r²SCAN gives an O atom (bonded to 2 In and 1 Zn; 1.60 Å from the defect) at interstitial H (charge +1; as a hydroxyl; nearest metals Zn at 2.4 Å, In at 2.5 Å, In at 2.7 Å, In at 2.7 Å and Zn at 3.6 Å) in amorphous InGaZnO$_4$ with a low mass density of 5.24 g cm⁻³ (remark: not checked against measurements; a learned potential made the glass; without the cell's charged background, about 0.2 eV higher per unit of positive charge; with the core hole its sign may differ) an O 1s BE shift (initial state only) vs. mean O BE of the defect-free film of -0.17 eV and a defect-induced initial-state shift in the O 1s binding energy of the same atom of 0.33 eV.

HSE gives a substitutional technetium impurity at the silicon site (TcSi) in 4H-SiC (in its lowest form at each charge) (remark: not checked against measurements) a relaxation volume for q = +1, E$_F$ at the VBM of 5.1 Å^3, a relaxation volume at charge +1, Fermi level at the bottom of the conduction band of 5.5 Å^3, a slope of defect formation energy vs. (001) biaxial tensile strain, charge state +1, Fermi level at VBM of -188 meV/% and a strain derivative of the defect formation energy under uniaxial tension along [100], charge state +1, Fermi level at the VBM of -74 meV/%.

ωB97M-V/C-PCM//B3LYP-D4 predicts that the Si–C cleavage reaction Si(OSiH$_3$)$_3$–CH$_3$ + F⁻ + NH$_4$⁺ in water (cluster model of low-k OSG) (3 further explicit waters, etchant at 1 mol/L, its parts already together, direct path with no adduct) (remark: this method missed its lab check) has a Gibbs free energy barrier at 25 °C (largest rise from the reactants or any preceding minimum) of 193.1 kJ/mol and a decadic logarithm of the Eyring–Polanyi rate per bond in s⁻¹ at 25 °C with the pre-formed etchant complex at 1 mol dm⁻³ of -21.0.

transition-state theory on PBE0-D3(BJ) with Lindemann falloff predicts that the gas-phase reaction Nb((CH3)3CN)(N(CH3)2)3 → Nb((CH3)3CN)(CH3NCH2)(N(CH3)2) + HN(CH3)2 (remark: the same calculation in ωB97M-V missed its lab check on main-group rates; the saddle lies below the separated products) has an upper-limit log10 k (k in s⁻¹) at 300 °C with 100 Pa of N$_2$ as bath gas of -1.9.

RPBE on r2SCAN+rVV10 geometries gives (001)-oriented polar orthorhombic Hf$_{0.5}$Zr$_{0.5}$O$_2$ (space group Pca2_1) between short-circuited (110)-oriented molybdenum electrodes (8 cation planes thick, ordered alloy, bcc Mo strained to fit the film, abrupt single-domain model, polarization counted from cubic fluorite, with Ta in place of all the outermost cations and 1/2 O added for each outermost cation at its top interface) (remark: not checked against measurements) a ΔΦ$_{Bn}$ (mean of top and bottom interfaces, up minus down polarization) of -0.29 eV and an energy difference between polarization states (up minus down) of -0.28 J/m^2.

r2SCAN+rVV10 predicts that a Si atom (in a molecule with no bond to the surface; bonded to 3 C and Cl) of intact adsorbed SiMe3Cl on amorphous SiO$_2$ surface at a coverage of 4.1 OH per nm² (coverage 0.69 per nm²) (remark: one small patch, and a learned potential made the glass; the surface is metastable, as it has a lower form) has a Si-C bond distance of 1.85 Å, a Si-Cl bond distance of 2.15 Å and a Δz above the uppermost heavy atom of the adsorbate-free surface of -0.1 Å.

RPBE on rescaled rev-vdW-DF2 geometries predicts that Ge in place of one Ni atom 0.7 Å below the Ni-terminated δ-Ni2Si(100) surface (axes b < a < c, Ge relaxes off the site) (remark: the same calculation in rev-vdW-DF2 missed its lab check on pure metals; reference state: a host atom moved far off its site) has a segregation energy ΔE$_{seg}$ referenced to a like site 3.8 Å beneath the surface (negative values favour this site) of -1.42 eV.

rev-vdW-DF2 gives AlMe2Cl adsorbed on bare NiSi(010), in the setting Pnma, whose b is the shortest axis (coverage 0.89 per nm², intact) (remark: may include a relaxation of the slab itself; the thin slab distorts; the surface is metastable, as it has a lower form; at best metastable, as a reacted form is lower in r2SCAN+rVV10) a d$_{min}$(Al_ads-Ni_surf) of 2.45 Å.

rev-vdW-DF2//r2SCAN+rVV10 gives an inhibitor layer of aniline (bound by aniline → C6H6N* + ½ H2) on 0.25 ML O(hcp)/Ru(0001) in the (2×2) phase (1.76 nm² cell) (remark: r2SCAN+rVV10 missed its lab check on layers' densities and losses) a reaction energy per molecule for raising the grafting density from 3.4 to 4 nm⁻² of -0.92 eV and a reaction energy per molecule for raising the grafting density from 4 to 4.5 nm⁻² of 1.35 eV.

r²SCAN gives N at the coincidence interface of Ru(0001) with TiN(001) (one solute atom per 1.01 nm², matched at 16:11 surface cells, rotated by 4.3°, TiN strained by 3.1% and -0.2%) (remark: this method missed its lab check; an idealized interface, with no sites tried inside the TiN) a Rice-Wang change in work of separation per solute atom, solute on the TiN fracture surface (negative if embrittling) of 0.30 eV and a ΔW$_{sep}$ (solute on the TiN fracture surface) of 0.05 J/m^2.

PW6B95-D3(BJ)//ωB97X-D3(BJ) gives the reactant complex of the gas-phase abstraction Rh(MeCp)(chd) + H → Rh(cyclo[C(CH2)CHCHCHCH])(chd) + H2 (doublet; chd: 1,3-cyclohexadiene) (remark: not checked against measurements) a 298 K enthalpy referenced to the isolated reactants of -105.5 kJ/mol.

rev-vdW-DF2 gives atomic Cl adsorbed on Al/Sc-terminated Al3Sc(111) precovered with 12.1 N per nm² (1.16 nm² cell) (remark: the surface itself rearranges; the layer rearranges into a lower form than its reference; the layer has a lower arrangement that the search missed; may include a further rebuilding of the surface) a total net Bader charge summed over the adsorbate atoms of -0.85 e, a ΔΦ$_{ads}$ of 0.32 eV and a maximum harmonic vibrational wavenumber of the adsorbate of 255 1/cm.

r2SCAN+rVV10//rev-vdW-DF2 gives IrF* dissociation to Ir* and F* on Ir(211) at a preadsorbed B coverage of 16.4 nm⁻² (1.09 nm² cell) (remark: this method puts whole depositions too far uphill; the surface itself rearranges; an adsorbed state may be short-lived) a ΔE$_r$ (each adsorbed species calculated separately) of -1.11 eV.

r²SCAN predicts that a Zn atom (bonded to 4 O at 1.93 to 2.11 Å) in amorphous mixed oxide of indium, gallium and zinc in the atomic proportions 4:1:1 (defect-free, quenched sample 4) (remark: such values missed their lab check; a learned potential made the glass) has a QCC C_Q for Zn-67 of -20.3 MHz and an asymmetry parameter η of the electric field gradient tensor of 0.74.

r2SCAN+rVV10 predicts that monolayer MoS$_2$ with an adsorbed Mn_3 cluster (lowest form found, unreacted with the surface) (remark: this method missed its lab check; rests on an intact structure that is metastable against reacting with the surface; its magnetic state differs between methods) has an island binding energy per atom with respect to well-separated adatoms (> 0 if bound) of 0.60 eV, an E_(N−1) + E$_1$ − E$_N$ (adsorbed clusters and isolated adatom) of 1.11 eV and an E$_b$/n relative to isolated gas-phase atoms (positive = bound) of 1.65 eV.

transition-state theory on ωB97M-V//r2SCAN+rVV10 gives the reaction HfCl3* → HfCl2* + Cl* (further dissociation; following HfCl4 → HfCl3* + Cl*; the grafted Hf is bonded to two O of the surface) on uncovered monoclinic HfO$_2$(-111) (1.31 nm² cell) (remark: not checked against measurements) a log10[k(100 °C)/s⁻¹], starting from the first state of the path of 4.2, a log10[k(200 °C)/s⁻¹], starting from the first state of the path of 5.9, a log10[k(300 °C)/s⁻¹], starting from the first state of the path of 7.0 and a log10[k(400 °C)/s⁻¹], starting from the first state of the path of 7.7.